First-principles data

At the r²SCAN with HSE06's shift level, amorphous SiO₂–Y₂O₃ (90.1 mol% SiO₂, 9.9 mol% Y₂O₃) (remark: a learned potential made the glass) shows a calculated optical band gap E_g from the Tauc plot of 6.72 eV and a RI at 633 nm of 1.563.

At the r²SCAN with HSE06's shift level, amorphous SiO₂–Al₂O₃–ZrO₂ (83.1 mol% SiO₂, 9.3 mol% Al₂O₃, 7.7 mol% ZrO₂) (remark: a learned potential made the glass) shows a calculated optical band gap E_g from the Tauc plot of 5.95 eV and a RI at 633 nm of 1.522.

According to r²SCAN with HSE06's shift, amorphous ZrO₂–Ta₂O₅–HfO₂ (51.8 mol% ZrO₂, 20.5 mol% Ta₂O₅, 27.7 mol% HfO₂) (remark: a learned potential made the glass) has a calculated optical band gap E_g from the Tauc plot of 4.89 eV and a RI at 633 nm of 2.138.

According to r²SCAN with HSE06's shift, amorphous SiO₂–SrO (81 mol% SiO₂, 19 mol% SrO) (remark: a learned potential made the glass) has a calculated optical band gap E_g from the Tauc plot of 6.53 eV and a RI at 633 nm of 1.539.

According to r²SCAN with HSE06's shift, amorphous Al38B37Si25 oxide (remark: a learned potential made the glass) has a calculated optical band gap E_g from the Tauc plot of 6.74 eV and a RI at 633 nm of 1.538.

At the r²SCAN with HSE06's shift level, amorphous Si84B16 oxynitride with 52% N (remark: a learned potential made the glass) shows a calculated optical band gap E_g from the Tauc plot of 4.92 eV and a RI at 633 nm of 1.772.

According to r²SCAN with HSE06's shift, amorphous Al₂O₃–CaO–P₂O₅ (43.7 mol% Al₂O₃, 41.3 mol% CaO, 15.1 mol% P₂O₅) (remark: a learned potential made the glass) has a calculated optical band gap E_g from the Tauc plot of 6.12 eV and a RI at 633 nm of 1.633.

At the r²SCAN with HSE06's shift level, amorphous Al₂O₃–MgO–HfO₂–Nb₂O₅ (34.5 mol% Al₂O₃, 31.7 mol% MgO, 30.3 mol% HfO₂, 3.4 mol% Nb₂O₅) (remark: a learned potential made the glass) shows a calculated optical band gap E_g from the Tauc plot of 4.92 eV and a RI at 633 nm of 1.819.

According to r²SCAN with HSE06's shift, amorphous La₀.₇₅Zr₀.₁₉Al₀.₀₆O₀.₇N₀.₆ (remark: a learned potential made the glass) has a calculated optical band gap E_g from the Tauc plot of 2.92 eV and a RI at 633 nm of 2.423.

According to r²SCAN with HSE06's shift, amorphous Si51Y19Mg18Al12 oxynitride with 18% N (remark: a learned potential made the glass) has a calculated optical band gap E_g from the Tauc plot of 5.13 eV and a RI at 633 nm of 1.746.

According to r²SCAN with HSE06's shift, amorphous B₂O₃–Na₂O–SiO₂ (36.5 mol% B₂O₃, 22.2 mol% Na₂O, 41.3 mol% SiO₂) (remark: a learned potential made the glass) has a calculated optical band gap E_g from the Tauc plot of 6.70 eV and a RI at 633 nm of 1.482.

At the r²SCAN with HSE06's shift level, amorphous Hf55Y45 oxide (remark: a learned potential made the glass) shows a calculated optical band gap E_g from the Tauc plot of 5.46 eV and a RI at 633 nm of 2.052.